| Crystal | Space group | Theory | Result |
|---|---|---|---|
| Ba₂Pt₄Ge₃As | No. 115 | DFT-r2SCAN | electrons per atom (filled shells, Ba 5p) 6.0; band centre from the Fermi level (filled shells, Ba 5p) -13.20 eV; electrons per atom (filled shells, Pt 5d) 9.1; band centre from the Fermi level (filled shells, Pt 5d) -3.52 eV; electrons per atom (filled shells, Ge 4s) 1.6; band centre from the Fermi level (filled shells, Ge 4s) -8.73 eV |
| Cu2OF2 | Ibam | r2SCAN+U | electrons per atom (filled shells, Cu 3d) 9.2; band centre from the valence band top (filled shells, Cu 3d) -3.02 eV; electrons per atom (filled shells, O 2p) 5.1; band centre from the valence band top (filled shells, O 2p) -3.03 eV; electrons per atom (filled shells, F 2p) 5.7; band centre from the valence band top (filled shells, F 2p) -3.20 eV |
| BiMgRuO₆ | No. 163 | DFT-r2SCAN | electrons per atom (filled shells, Bi 6s) 1.1; band centre from the valence band top (filled shells, Bi 6s) -9.18 eV; electrons per atom (filled shells, Bi 6p) 1.1; band centre from the valence band top (filled shells, Bi 6p) -4.80 eV; electrons per atom (filled shells, Ru 4d) 5.5; band centre from the valence band top (filled shells, Ru 4d) -4.29 eV |
| Ni₁₄GaP | No. 123 | DFT-r2SCAN | electrons per atom (filled shells, P 3p) 3.8; band centre from the Fermi level (filled shells, P 3p) -5.89 eV |
| Y₁₀Ga₃Sb₃ | No. 189 | DFT-r2SCAN | electrons per atom (filled shells, Sb 5s) 1.5; band centre from the Fermi level (filled shells, Sb 5s) -9.97 eV; electrons per atom (filled shells, Sb 5p) 3.8; band centre from the Fermi level (filled shells, Sb 5p) -3.19 eV |
| Cs₂Rb₃IO₆ | No. 12 | DFT-r2SCAN | electrons per atom (filled shells, Cs 5p) 5.9; band centre from the valence band top (filled shells, Cs 5p) -8.02 eV; electrons per atom (filled shells, Rb 4p) 6.0; band centre from the valence band top (filled shells, Rb 4p) -10.13 eV; electrons per atom (filled shells, I 5p) 1.5; band centre from the valence band top (filled shells, I 5p) -5.28 eV |
| Sr₂YMoO₆ | No. 12 | r2SCAN+U | electrons per atom (filled shells, Y 4d) 1.3; band centre from the valence band top (filled shells, Y 4d) -3.89 eV; electrons per atom (filled shells, Mo 4d) 3.5; band centre from the valence band top (filled shells, Mo 4d) -4.85 eV; electrons per atom (filled shells, O 2p) 5.0; band centre from the valence band top (filled shells, O 2p) -3.35 eV |
| MgTiZn₃ | No. 2 | DFT-r2SCAN | electrons per atom (filled shells, Ti 3d) 3.3; band centre from the Fermi level (filled shells, Ti 3d) -1.52 eV; electrons per atom (filled shells, Zn 3d) 10; band centre from the Fermi level (filled shells, Zn 3d) -7.74 eV |
| Ti₆Mn₅Au | No. 71 | DFT-r2SCAN | electrons per atom (filled shells, Ti 3d) 2.9; band centre from the Fermi level (filled shells, Ti 3d) -1.72 eV; electrons per atom (filled shells, Mn 3d) 5.8; band centre from the Fermi level (filled shells, Mn 3d) -2.19 eV; electrons per atom (filled shells, Au 5d) 9.5; band centre from the Fermi level (filled shells, Au 5d) -5.82 eV |
| Ti4C2BiAs | P-6m2 | DFT-r2SCAN | electrons per atom (filled shells, Bi 6p) 3.5; band centre from the Fermi level (filled shells, Bi 6p) -3.99 eV; electrons per atom (filled shells, As 4s) 1.6; band centre from the Fermi level (filled shells, As 4s) -11.13 eV; electrons per atom (filled shells, As 4p) 3.7; band centre from the Fermi level (filled shells, As 4p) -3.24 eV |
| MnZr₄S₈ | No. 216 | DFT-r2SCAN | electrons per atom (filled shells, Mn 3d) 5.3; band centre from the Fermi level (filled shells, Mn 3d) -4.11 eV; electrons per atom (filled shells, Zr 4d) 2.7; electrons per atom (filled shells, S 3p) 4.7; band centre from the Fermi level (filled shells, S 3p) -4.20 eV |
| TlGaCl₄ | No. 11 | r2SCAN+rVV10 | electrons per atom (filled shells, Cl 3p) 5.4; band centre from the valence band top (filled shells, Cl 3p) -1.73 eV |
| Hg2GaCl | P21/m | r2SCAN+rVV10 | electrons per atom (filled shells, Hg 5d) 10; band centre from the Fermi level (filled shells, Hg 5d) -7.23 eV; electrons per atom (filled shells, Ga 4s) 1.9; band centre from the Fermi level (filled shells, Ga 4s) -4.65 eV; electrons per atom (filled shells, Ga 4p) 1.2; electrons per atom (filled shells, Cl 3p) 5.4 |
| InAsO₄ | No. 62 | DFT-r2SCAN | electrons per atom (filled shells, In 5s) 0.5; band centre from the valence band top (filled shells, In 5s) -5.18 eV; electrons per atom (filled shells, In 5p) 0.7; band centre from the valence band top (filled shells, In 5p) -3.48 eV; electrons per atom (filled shells, As 4s) 0.6; band centre from the valence band top (filled shells, As 4s) -8.16 eV |
| LaPd₄As₂ | No. 65 | DFT-r2SCAN | electrons per atom (filled shells, As 4s) 1.5; band centre from the Fermi level (filled shells, As 4s) -12.00 eV; electrons per atom (filled shells, As 4p) 3.5; band centre from the Fermi level (filled shells, As 4p) -4.33 eV |
| Ca4In5Ga2 | P2/m | DFT-r2SCAN | electrons per atom (filled shells, In 5s) 1.3; band centre from the Fermi level (filled shells, In 5s) -5.30 eV; electrons per atom (filled shells, In 5p) 2.4; band centre from the Fermi level (filled shells, In 5p) -2.19 eV; electrons per atom (filled shells, Ga 4s) 1.3; band centre from the Fermi level (filled shells, Ga 4s) -6.22 eV |